Computed values

compound, case, method, remark, quadrupole coupling C_Q of ¹⁷O [MHz]
InGaZnO4 in the amorphous state, "O atom (bonded to 2 In and 1 Zn; 3.24 Å from the defect) at an O vacancy holding one H (charge -1; as H on metal; the missing O was bonded to 2 In and 1 Ga; nearest metals In at 1.9 Å, In at 2.5 Å, Ga at 3.1 Å, Ga at 3.7 Å and Ga at 3.8 Å)", HSE06 on r2SCAN geometries, "such values missed their lab check; a learned potential made the glass; it may ionize in a larger cell; metals trap two of the electrons, and in HSE06 such forms are almost never as stable as charge +1", 5.01